Crystal	Symmetry	System	Method	Remark	Result
model native oxide of Cu: Cu$_2$O(100), bridging OH coverage 5.6 per nm²	-	H2O adsorbed on a full inhibitor layer of acetic acid (bound by AcOH + OH* → C2H3O2* + H2O; 5.6 per nm²), 1.43 nm² supercell, gas pressure 10 Pa	transition-state theory on rev-vdW-DF2//r2SCAN+rVV10	r2SCAN+rVV10 missed its lab check on layers' densities and losses; the reference surface relaxed to a lower form	log10 of the equilibrium fractional coverage by the intact molecule, ignoring reactions (250 °C) -9.7
gas-phase dissociation B(NH3)⁻ (in loosely held pieces) → B⁻ + NH3	-	-	ωB97M-V//ωB97X-D3(BJ)	not checked against measurements	dissociation energy at 0 K 3.98 eV
cubic YRuGa$_3$	Pm$\bar{3}$m	r2SCAN-relaxed structure	r2SCAN	-	mean Fermi velocity 5.06 ×10⁵ m/s
free-standing (112) slab of tetragonal (P42/nmc) ZrO$_2$ with 8 cation layers	-	planes indexed using lattice constants 3.6, 3.6, 5.2 Å, after adsorption of 4 H$_2$O on each face of the 37 Å² cell	r2SCAN+rVV10	not checked against measurements; it may have no barrier to the lower form; sensitive to the arrangement of H; only metastable	magnitude of the difference between its faces' vacuum levels 0.01 eV; change in ionisation energy from the bare film (from the bulk band edge, mean of both faces) 0.10 eV
orthorhombic titanium disilicide (TiSi$_2$)	Fddd	$\mathrm{Mn_{Si}}$ defect, lattice parameters ordered a < b < c	r2SCAN	not checked against measurements	formation energy relative to that of Mn's most stable site (extreme Ti-rich limit, where a native defect costs no energy) 0.00 eV; formation energy relative to that of Mn's most stable site (extreme Si-rich limit, where a native defect costs no energy) 4.52 eV; formation energy relative to that of Mn's most stable site (chemical potentials midway between their two extremes) 1.77 eV
zinc blende Si$_{0.5}$Ge$_{0.5}$	F$\bar{4}$3m	$\mathrm{Cr_{i}}$ defect, ordered phase of the alloy, lowest-energy point on the hopping path	r2SCAN	a rival form or path lies close; not checked against measurements	relaxation volume (charge +1, Fermi level at the valence band top) 10.9 Å³; relaxation volume (charge +1, Fermi level at the conduction band bottom) 8.1 Å³
3-layer stack of InSe in AbbA BccB AbbA stacking	-	stacking read from the bottom up, capitals denote anions, electrostatically doped in a symmetric double-gate geometry, carrier temperature 300 K, ions clamped	rev-vdW-DF2	not checked against measurements	share of the carriers on layer 1 from the bottom with 3×10¹³ holes per cm² 0.29; share of the carriers on layer 2 from the bottom with 3×10¹³ holes per cm² 0.43; share of the carriers on layer 3 from the bottom with 3×10¹³ holes per cm² 0.29; share of the carriers on layer 1 from the bottom with 1×10¹³ holes per cm² 0.27; share of the carriers on layer 2 from the bottom with 1×10¹³ holes per cm² 0.46; share of the carriers on layer 3 from the bottom with 1×10¹³ holes per cm² 0.27
gas-phase dissociation Ru(CO)3(py)⁻ → Ru(CO)3⁻ + pyridine	-	py: pyridine	ωB97M-V//ωB97X-D3(BJ)	not checked against measurements	dissociation energy at 0 K 0.82 eV
gas-phase reaction C6H6 → cyclo[CCHCHCHCHCH] + H	-	-	r2SCAN-D4//PBE0-D3(BJ)	-	reaction enthalpy at 298 K 448.1 kJ/mol
gaseous MoCl3(OiPr)	-	name: trichloro(isopropoxo)molybdenum	ωB97M-V//ωB97X-D3(BJ)	not checked against measurements	vertical ionization energy 8.39 eV; adiabatic ionization energy 7.98 eV; vertical electron affinity 1.46 eV; adiabatic electron affinity 2.46 eV; anion vertical detachment energy 3.33 eV
biaxially strained (+1.5%) clean Si(001)-(2×1)	-	reaction P (adatom) + Si (top layer) → P (top layer) + Si (adatom) (an adatom's exchange into the top layer), A = 2.44 nm² per surface cell	HSE06-D3(BJ)//r2SCAN+rVV10	not checked against measurements; a bare dimer is flat rather than buckled in some state; on this stretched face a flat dimer may be lower	reaction energy 0.60 eV; reaction energy (to the product, at the best site found) 0.32 eV
the gas-phase oxidative addition Ir(CH2CHCH2)(CO)2 + H2 → IrH2(CH2CHCH2)(CO)2	-	-	ωB97X-D3(BJ)	-	Hirshfeld charge on the Ir in the first reactant 0.00 e; H-H distance (reacting bond in the second reactant) 0.76 Å; H-H Mayer bond order (reacting bond in the second reactant) 1.00
Ge(001)-(2×1):H surface, apart from the reacting sites	-	reaction SnH3* → SnH* + H2(g) (elimination from an adsorbed fragment; the group's H leaves with one of its own H atoms) at the two atoms of one dimer (Ge-SnH3 and Ge-H), A = 2.56 nm² per surface cell	rev-vdW-DF2//r2SCAN+rVV10	not checked against measurements; a higher saddle may lie on the way; a lower path may exist; the surface rearranged as it relaxed	activation barrier 1.21 eV; reverse barrier (from the adsorbed products) 0.94 eV
Ni(iPr-dad)2 adsorbed on Al/Ni-terminated NiAl(110) precovered with 12.2 Al per nm²	-	1.64 nm² cell, iPr-dad: 1,4-diisopropyl-1,4-diazabutadiene	rev-vdW-DF2	-	net Bader charge on the adsorbate -0.26 e; work function change on adsorption -1.06 eV; highest harmonic wavenumber of the adsorbate 3081 cm-1
rhombohedral germanium(II) telluride (GeTe)	R3m	cleavage along the (11$\bar{2}$0) plane, polar rhombohedral structure, with a stepped cut in a cell of 6.08 × 8.81 Å at 94°	r2SCAN+rVV10 on r2SCAN geometries	not checked against measurements	relaxed work of separation (both faces together, for the lowest structure found in r2SCAN) 0.974 J/m²
V_O with 2 added F near the a-Al$_2$O$_3$/a-InGaZnO$_4$ interface	-	5.1 Å from interface 1 on the amorphous Al$_2$O$_3$ side	HSE06	one site in one model; a nearby site is lower; a lower state of another sort isn't counted; a lower structure may be missing; not checked against measurements	binding energy (positive if bound) relative to 2 separate atoms of interstitial F 4.2 Å into the amorphous Al2O3 (Fermi level at the VBM of amorphous InGaZnO4) 2.61 eV; binding energy (positive if bound) relative to 2 separate atoms of interstitial F 4.2 Å into the amorphous Al2O3 (Fermi level at mid-gap of amorphous InGaZnO4) 2.61 eV; binding energy (positive if bound) relative to 2 separate atoms of interstitial F 4.2 Å into the amorphous Al2O3 (Fermi level at the CBM of amorphous InGaZnO4) 2.61 eV
amorphous InGaZnO4 with 6.9 OH per nm²	-	O atom (bonded to 2 H, and to Ga of the surface; donating an H bond to O) of intact adsorbed H2O, coverage 0.86 per nm²	PBEsol ΔSCF on r2SCAN+rVV10 geometries	its lab check passed, but had no case like this; one small patch, and a learned potential made the glass; the surface is metastable, as it has a lower form	core-level O 1s binding energy (from the vacuum level of the adsorbate-free surface, calibrated to one measured line) 537.56 eV; core-level O 1s binding-energy shift (relative to the substrate's own line) 2.92 eV
Pt grown pseudomorphically on clean WC(0001) with W termination	-	-	PBEsol	the same calculation in r2SCAN+rVV10 missed its lab check on wetting	energy per atom to add monolayer 1 from the unstrained bulk metal (negative if it wets) -1.07 eV; energy per atom to add monolayer 2 from the unstrained bulk metal -0.08 eV; energy per atom to add monolayer 3 from the unstrained bulk metal 0.31 eV; change in surface energy from the first monolayer, against the bulk metal -2.35 J/m²
vacancy-compensated Y-doped HfO$_2$ (monoclinic, P21/c) with 12.5% Y on cation sites and 3.12% vacancies on O sites	-	cell and ions relaxed to zero stress, single Hf$_{28}$Y$_4$O$_{62}$ SQS cell	r2SCAN	-	shortest edge of the pseudocubic cell 5.162 Å; middle edge of the pseudocubic cell 5.202 Å; longest edge of the pseudocubic cell 5.322 Å
gas-phase dissociative ionization e⁻ + AlCpCl2 → AlCpCl⁺ + Cl + 2 e⁻	-	-	B2GP-PLYP-D3(BJ)//ωB97X-D3(BJ)	not checked against measurements	thermochemical threshold energy at 0 K 10.64 eV
TiBr4 adsorbed on a free monolayer of MoS2	-	coverage 0.72 per nm², intact	r2SCAN+rVV10	-	shortest nonbonded distance from adsorbate Ti to surface S 4.08 Å; largest change in Br-Ti bond length on adsorption 0.003 Å
gas-phase negative ion formation via e⁻ + PtOBr → PtO⁻ + Br	-	-	PBE0-D3(BJ)//ωB97X-D3(BJ)	not checked against measurements; a ground state's spin is unsure	thermochemical threshold energy at 0 K 0.82 eV
Si vacancy on the Rh/Si-terminated (101) surface of MnP-type RhSi	-	topmost atoms moved to the most favorable positions found, as-cut periodicity retained	RPBE	the same calculation in r2SCAN missed its lab check on pure metals' adatoms; a lower path may exist	migration barrier (across [010]) 2.45 eV; activation energy of diffusion, formation plus migration (across [010], stoichiometric crystal at 300 °C) 3.21 eV
NCO⁻ formation from PCl$_2$(NCO) by gas-phase DEA with loss of neutral PCl$_2$	-	-	ωB97M-V//ωB97X-D3(BJ)	not checked against measurements	thermochemical threshold energy at 0 K 0.11 eV
polar orthorhombic (Pca21) ZrO2 with Sr on 6.25% of the cation sites and compensating vacancies on 3.12% of the O sites	-	(001) film at -2% biaxial strain, one quasi-random Zr30Sr2O62 cell	r2SCAN	not checked against measurements	lattice constant a 5.203 Å; lattice constant b 4.977 Å; lattice constant c 5.217 Å
electron-induced cleavage of a free GaBr$_3$(C$_2$H$_4$) molecule into neutral GaBr$_3$, the C$_2$H$_4$⁺ fragment ion and 2 outgoing electrons	-	-	ωB97M-V//ωB97X-D3(BJ)	not checked against measurements	thermochemical threshold energy at 0 K 10.64 eV
gas-phase ligand exchange Si(CH3)3(N(CH3)2) + SiH3N(CH3)2 → Si(CH3)2(N(CH3)2)2 + SiH3CH3	-	-	ωB97X-D3(BJ)	-	Si-N distance (new bond in the first product) 1.73 Å; Si-N Mayer bond order (new bond in the first product) 1.09; Hirshfeld charge on the Si in the first product 0.43 e; Si-C distance (new bond in the second product) 1.87 Å; Si-C Mayer bond order (new bond in the second product) 1.10; Hirshfeld charge on the Si in the second product 0.31 e
an isolated pair of neutral Sr and Sn atoms	-	lowest electronic state found, head-on collision, by centre-of-mass energy	scalar-relativistic Hartree-Fock	not checked against measurements	distance of closest approach (at 1 eV) 2.490 Å; distance of closest approach (at 3 eV) 2.297 Å; distance of closest approach (at 10 eV) 1.926 Å; distance of closest approach (at 30 eV) 1.575 Å; distance of closest approach (at 100 eV) 1.226 Å; distance of closest approach (at 300 eV) 0.944 Å
Sc(MeCp)3 adsorbed on α-cristobalite SiO2(101) with 4.9 single silanols per nm²	-	coverage 0.61 × 10¹⁴ cm⁻², molecular state	rev-vdW-DF2//r2SCAN+rVV10	the same calculation in r2SCAN+rVV10 missed its lab check; partly dissociated, with a bond stretched by over 18%	adsorption energy (negative if bound) -0.98 eV
the reaction MoCp(CO)2(NO)* → MoCp(CO)(NO)* + CO* on Mo(110) precovered with 11.4 O per nm²	-	1.75 nm² cell	rev-vdW-DF2	this method missed its lab check on clean surfaces' barriers; the layer has a lower arrangement that the search missed; the barrier may be too high, as the path starts above the reactants' lowest state; the layer rearranges into a higher form than its reference, and a lower one may exist	energy of the transition state relative to the gas-phase reactant -1.93 eV
reaction Al(Me-amd)(C2H5)2* → Al(C2H5)2* + Me-amd* on Al-terminated RuAl(100)	-	Me-amd: N,N'-dimethylacetamidinate	harmonic transition-state theory on rev-vdW-DF2	this method missed its lab check on barriers	log10 of the forward rate constant in s⁻¹ (200 °C) 6.7; log10 of the forward rate constant in s⁻¹ (300 °C) 7.9; log10 of the forward rate constant in s⁻¹ (400 °C) 8.7; log10 of the backward rate constant in s⁻¹ (300 °C, per site at unit coverages) 7.3; log10 of the reaction probability per collision from the gas (300 °C) 0.0
h-boron nitride	P6$_3$/mmc	$\mathrm{Au_{i}}$ defect	r2SCAN+rVV10 with HSE06 band edges	a lower state may be missing; such peaks were too low in GaN	emission peak if radiative (hole capture at charge 0) 2.16 eV